r2SCAN+rVV10 predicts that a surface Si atom (bonded to 3 O, and to 2 O of the adsorbate; 1.4 Å below the adsorbate-free surface's top heavy atom) beside reacted acetylacetone (enol) (split into C5H7O2 (on Si) and H (on O)) on dried amorphous SiO2, with strained, exposed Si and 1.4 free OH per nm² (coverage 0.69 per nm²) (remark: one small patch, and a learned potential made the glass; the surface is metastable, as it has a lower form; other products may be lower) has a minimum bond distance r<sub>min</sub>(Si–O) of 1.64 Å, a maximum Si–O bond length of 1.70 Å, a shortest Si–O bond length to the adsorbate of 1.74 Å and a d<sub>max</sub>(Si–O_ads) of 1.92 Å.